Calculated properties

With r2SCAN-D4//ωB97X-D3(BJ), we obtain for the gas-phase dissociative electron attachment e⁻ + AsH(OiPr)2 → As(OiPr)2 + H⁻ (remark: not checked against measurements) a thermochemical threshold energy at 0 K of 2.13 eV.